{"compound": "atomic H adsorbed on Si-terminated CoSi2(111) precovered with 1.8 PF3 per nm²", "system": "1.12 nm² cell", "method": "rev-vdW-DF2", "q_ads (Bader) [e]": -0.41, "ΔWF on adsorption [eV]": -0.08, "highest adsorbate normal-mode frequency (harmonic approximation) [cm-1]": 1492}